r²SCAN+rVV10 predicts that Ni<sub>3</sub>Bi<sub>2</sub>Te<sub>2</sub>(110) surface in C2/m, No. 12 (11.3 Å film) has a density of states within about 0.2 eV of the Fermi level of 0.504 states/eV per atom. HSEsol gives the (001) surface of Au6Ag5In in Immm (18.2 Å film) a density of states within about 0.2 eV of the Fermi level of 0.241 states/eV per atom. SOGGA gives YPdGa(001) surface in Pnma, No. 62 (15.0 Å film) a density of states within about 0.2 eV of the Fermi level of 0.616 states/eV per atom. mBEEF gives TaPt<sub>5</sub>(100) surface in C2/m, No. 12 (12.6 Å film) a density of states within about 0.2 eV of the Fermi level of 0.849 states/eV per atom.